Computed values

cubic LaCoO$_{3}$ (space group Pm$\bar{3}$m)
functional: DFT-LDA
remark: doubtful: the result may owe much to the strain of another method's geometry
density of states within about 0.2 eV of the Fermi level: 0.880 states/eV per atom
spin polarisation near the Fermi level: -80.65 %
largest spin moment on one atom: 1.306 μB

NbSiC$_{2}$ (space group P3m1), -1.2% [0001] uniaxial strain
functional: r2SCAN meta-GGA
computed band gap: 0.0 eV